Formula & Symmetry & Theory & Remark & Enthalpy of formation [eV per atom] & experiment \\
\hline
O1 Zr3 & P6₃22 & SevenNet-0 (machine-learned potential) & - & -1.38 & - \\
Co1 Ni1 & P3̄m1 & RPA@PBEsol & doubtful: it includes the strain energy of another functional's geometry & 0.00 & - \\
post-perovskite MgSiO₃ & - & r²SCAN & - & -2.87 & Mg2Si2O6 (enstatite, Pbca): formation enthalpy -3089.4 kJ/mol (298 K) \\
Ag2 Al7 Y3 & R3̄m & r²SCAN & - & -0.51 & - \\
K1 Mo1 O6 Os1 & P312 & GGA-PBEsol & doubtful & -1.58 & - \\
Mo3 S7 Se1 Ta1 & Cm & r²SCAN+SOC & doubtful: it includes the strain energy of another functional's geometry & -1.01 & - \\
Co3 Ga1 & Fm3̄m & RPA@PBEsol & doubtful: it includes the strain energy of another functional's geometry & -0.13 & - \\
Ag1 Cu1 Pd7 Sn3 & Imm2 & BLYP & doubtful: it includes the strain energy of another functional's geometry & -0.17 & - \\
I1 La1 Ni1 O6 & P312 & BLYP & - & -1.25 & - \\
Li1 Mg1 Rb1 Se2 & I4̄m2 & RPA@r²SCAN & doubtful: it includes the strain energy of another functional's geometry & -1.53 & - \\
MnFeIr2Co2In2 & P-4m2 & r²SCAN & - & -0.16 & - \\
Al1 Ca4 Ga1 Ir2 Ni2 & C2 & HSE & doubtful: it includes the strain energy of another functional's geometry & -0.46 & - \\
S1 Sn4 Te9 Zr1 & Cm & r²SCAN+rVV10 & - & -0.35 & - \\
ZrHf2GeO8 & Cm & rSCAN & doubtful: it includes the strain energy of another functional's geometry & -3.31 & - \\
Au1 Pt5 & P6̄2m & optB88-vdW & - & 0.10 & - \\
LiRuBi2O6 & R3 & AM05 & not the ground state; doubtful: it includes the strain energy of another functional's geometry & -1.26 & - \\